[HSE06 on r2SCAN+rVV10 geometries] Ca-Hf codoped zincblende Al0.75Sc0.25N with 8.33% and 8.33% of the cations replaced, respectively, fully relaxed, single Al28Sc12Hf4Ca4N48 SQS (remark: not checked against measurements): valence-band maximum relative to that of the wurtzite phase, aligned at the anions = -0.13 eV, conduction-band offset relative to the wurtzite phase, aligned at the anions = -0.38 eV
[HSE06 on r2SCAN+rVV10 geometries] In-Y codoped zincblende AlN with 4.17% and 4.17% of the cations replaced, respectively, fully relaxed, single Al44In2Y2N48 SQS (remark: not checked against measurements): valence-band maximum relative to that of the wurtzite phase, aligned at the anions = 0.01 eV, conduction-band offset relative to the wurtzite phase, aligned at the anions = -0.65 eV
[HSE06 on r2SCAN+rVV10 geometries] layered hexagonal (held flat) Al0.67Sc0.33N with Zn on 4.17% of the cation sites and Si on 4.17% of the cation sites, stress-free, one quasi-random Al28Sc16Si2Zn2N48 cell (remark: not checked against measurements): valence-band maximum relative to that of the wurtzite phase, aligned at the anions = 0.96 eV, conduction-band offset relative to the wurtzite phase, aligned at the anions = -0.39 eV
[HSE06 on r2SCAN+rVV10 geometries] NaCl-type AlN with 12.5% Li and 25% Si substitution on the cation sublattice, fully relaxed, single Al30Si12Li6N48 SQS (remark: not checked against measurements): valence-band maximum relative to that of the wurtzite phase, aligned at the anions = -0.36 eV, conduction-band offset relative to the wurtzite phase, aligned at the anions = 0.31 eV
[HSE06 on r2SCAN+rVV10 geometries] layered hexagonal (held flat) GaN with Zn on 6.25% of the cation sites and W on 2.08% of the cation sites, stress-free, one quasi-random Ga44Zn3WN48 cell (remark: not checked against measurements): valence-band maximum relative to that of the wurtzite phase, aligned at the anions = 0.22 eV, conduction-band offset relative to the wurtzite phase, aligned at the anions = 0.25 eV
[HSE06 on r2SCAN+rVV10 geometries] cubic (zinc blende) Al0.67Sc0.33N with 4.17% cation substitution by Zn and 4.17% anion substitution by O, fully relaxed, single Al30Sc16Zn2N46O2 SQS (remark: not checked against measurements): valence-band maximum relative to that of the wurtzite phase, aligned at the anions = -0.15 eV, conduction-band offset relative to the wurtzite phase, aligned at the anions = -0.62 eV
[HSE06 on r2SCAN+rVV10 geometries] layered hexagonal AlN with its layers held flat and As on 4.17% of the anion sites, supercell of Al48N46As2, σ_ij = 0 for all components (remark: not checked against measurements): valence-band maximum relative to that of the wurtzite phase, aligned at the anions = 0.13 eV, conduction-band offset relative to the wurtzite phase, aligned at the anions = -0.91 eV
[HSE06 on r2SCAN+rVV10 geometries] GaN with dual cation substitution by Li (12.5%) and Hf (25%) in the layered-hexagonal (h-BN-type) phase, layers held planar, fully relaxed, single Ga30Hf12Li6N48 SQS (remark: not checked against measurements): valence-band maximum relative to that of the wurtzite phase, aligned at the anions = 0.22 eV, conduction-band offset relative to the wurtzite phase, aligned at the anions = 0.01 eV
[HSE06 on r2SCAN+rVV10 geometries] Hf-doped layered hexagonal ZnO with charge-compensating cation vacancies (Hf on 2.08%, vacancies on 2.08% of cation sites), layers held flat, fully relaxed, single Zn46HfO48 SQS (remark: not checked against measurements): valence-band maximum relative to that of the wurtzite phase, aligned at the anions = -0.47 eV, conduction-band offset relative to the wurtzite phase, aligned at the anions = 0.04 eV
[HSE06 on r2SCAN+rVV10 geometries] BeO in the flat-layer P6_3/mmc-type hexagonal structure (planarity imposed), 4.17% of cation sites occupied by Zn, fully relaxed, single Be46Zn2O48 SQS (remark: not checked against measurements): valence-band maximum relative to that of the wurtzite phase, aligned at the anions = -0.20 eV, conduction-band offset relative to the wurtzite phase, aligned at the anions = -1.40 eV
[HSE06 on r2SCAN+rVV10 geometries] vacancy-compensated Ti-doped zinc-blende Zn0.67Mg0.33O (Ti on 4.17% and vacancies on 4.17% of cation sites), fully relaxed, single Zn28Mg16Ti2O48 SQS (remark: not checked against measurements): valence-band maximum relative to that of the wurtzite phase, aligned at the anions = 0.29 eV, conduction-band offset relative to the wurtzite phase, aligned at the anions = -0.20 eV
[HSE06 on r2SCAN+rVV10 geometries] cubic zinc blende Al0.75Sc0.25N with As replacing 2.08% of the anions, fully relaxed, single Al36Sc12N47As SQS (remark: not checked against measurements): valence-band maximum relative to that of the wurtzite phase, aligned at the anions = 0.01 eV, conduction-band offset relative to the wurtzite phase, aligned at the anions = -0.69 eV
[HSE06 on r2SCAN+rVV10 geometries] layered hexagonal (held flat) AlN with Ca on 25% of the cation sites and Sn on 25% of the cation sites, stress-free, one quasi-random Al24Ca12Sn12N48 cell (remark: not checked against measurements): valence-band maximum relative to that of the wurtzite phase, aligned at the anions = 0.29 eV, conduction-band offset relative to the wurtzite phase, aligned at the anions = 0.31 eV